| Crystal | Space group | Case | Functional | Remark | Result |
|---|---|---|---|---|---|
| amorphous SiO2 (4.1 OH/nm²) | - | etch step (*O)2SiF(OH) + HF(g) + HF(g) → (*O)2SiF2 + HF(g) + H2O(g) (HF replacing OH, with a second HF as the proton's relay), 1.45 nm² cell, Si site starting with one 1.59 Å bond to F and 1.59, 1.61 and 1.63 Å bonds to O | rev-vdW-DF2//r2SCAN+rVV10 | not checked against measurements; one patch of a glass that a learned potential made; one site of one small amorphous model; the reference surface relaxed to a lower form; the surface is metastable, as it has a lower form | co-adsorption energy of both molecules before reaction (negative if bound) -1.00 eV; reaction energy at infinite separation of both reactants and products -0.17 eV; reaction energy before product desorption, relative to the separated reactants -1.06 eV; total desorption energy of both gaseous products 0.88 eV |
| hydrogenated amorphous silicon, with 10% H (modelled as H12Si108) | - | reaction Si-Si + H2 → Si-H + H-Si of one molecule with one Si-Si bond, at one 2.33 Å bond picked as typical, with the attacked Si bonded to 4 Si, and the leaving Si to 4 Si at angles of 89°, 111° and 134° to the bond | transition-state theory on r2SCAN+rVV10 | not checked against measurements; a learned potential made the glass; other bonds change too; may be several orders of magnitude too high; no tunnelling or back reaction | base-10 logarithm of the unimolecular rate constant in s⁻¹ for reaction of the pre-reactive complex at 25 °C -21.3 |
| parallel-aligned bilayer H-MoTe2 during the sliding transition from AbA-BcB to AbA-CaC | - | compressive normal stress of 0.5 GPa across the layers, letters run bottom to top, capital letters denote anions | r2SCAN+rVV10 | not checked against measurements | 2D stiffness coefficient C11 of a single layer 90.9 N/m; 2D stiffness coefficient C12 of a single layer 20.8 N/m |
| aqueous cleavage of the Si-O bond of Si(C3H7)(OH)2-OSiH3 (a cluster model of a low-k film or a silane's monolayer) by HF with H3O⁺ | - | 3 extra explicit H2O, [preassociated etchant] = 1 M, associative mechanism | LC-ωPBE-D3(BJ)/SMD//B3LYP-D4 | this method missed its lab check | free energy of the pre-reaction complex with respect to the isolated reactants at 25 °C 20.4 kJ/mol; Gibbs free energy of the first transition state (Si-F bond formation and 3 H transfers) relative to the separated reactants at 25 °C 72.3 kJ/mol; relative free energy ΔG of the adduct IM1 at 25 °C (separated reactants taken as zero) 34.4 kJ/mol; relative Gibbs energy of TS2 (2 H transfers, 25 °C, separated reactants = 0) 55.1 kJ/mol; Gibbs free energy of the second intermediate (adduct) relative to the separated reactants at 25 °C 55.3 kJ/mol; Gibbs free energy change from the separated reactants to the product complex at 25 °C 9.1 kJ/mol |
| a-InGaZnO4 model prepared by cooling at 3 K/ps | - | Ga atom (bonded to 4 O; 3.03 Å from the defect) at an O vacancy holding one H (charge +1; as H on metal; the missing O was bonded to 2 Ga and 1 Zn; nearest metals Ga at 1.8 Å, Ga at 2.0 Å, Zn at 2.7 Å, Zn at 2.9 Å and Zn at 3.2 Å) | LAK on r2SCAN geometries | such values missed their lab check; a learned potential made the glass | C_Q (e²qQ/h) of ⁷¹Ga -19.8 MHz |
| Cu(111) (clean surface) | - | reaction Ru(tmm)(CO)3 → Ru(tmm)(CO)2* + CO* (Ru(tmm)(CO)3 = tricarbonyl(trimethylenemethane)ruthenium) at a full inhibitor layer of pyridine (bound by pyridine → C5H4N* + ½ H2; 4.7 per nm²), slab cell with a surface area of 1.48 nm² | rev-vdW-DF2//r2SCAN+rVV10 | not checked against measurements; a higher saddle may lie on the way; a surface atom is drawn up, over an unknown barrier; an unconfirmed saddle | energy of the transition state with respect to the separated reactants 2.32 eV; reaction barrier from the adsorbed state 2.74 eV; inhibitor-induced shift in transition-state energy (inhibited minus uninhibited surface, each at its best site) 2.39 eV |
| BN | F-43m | titanium incorporated on the boron sublattice | HSE | this method missed its lab check on levels | ZPL position for hole capture by a center of charge 0 3.25 eV; Franck-Condon shift dFC for capture of a hole by a center of charge 0 0.50 eV; ⟨ħω⟩ (h⁺ capture, initial q = 0) 132 meV; HR factor S, lower limit (h⁺ capture, charge state 0) 3.8; classical hole capture barrier from the configuration coordinate diagram (initial charge 0) 3.79 eV; vertical emission energy for radiative hole capture by the 0 state 2.75 eV |
| a single Re adatom on Re(0001) | - | - | RPBE | the same calculation in r2SCAN+rVV10 missed its lab check on metal adatoms | atomic adsorption energy with respect to the isolated atom (negative means binding) -5.502 eV |